Simulation summary

Calculations on an O vacancy with 2 N in place of 2 O beside it near the interface of amorphous HfO2 on amorphous SiO2 (0.3 Å into the amorphous HfO2 from interface 1) with HSE (remark: one site in one model; a metastable level; involves a charge at which two N have bonded as N2 or its anion; a nearby site is lower; a lower state of another sort isn't counted; includes a wider rearrangement of the stack; its depth differs with its charge; this method missed its lab check) yield a (+3/+2) charge transition level above the VBM of amorphous HfO2 of 1.39 eV.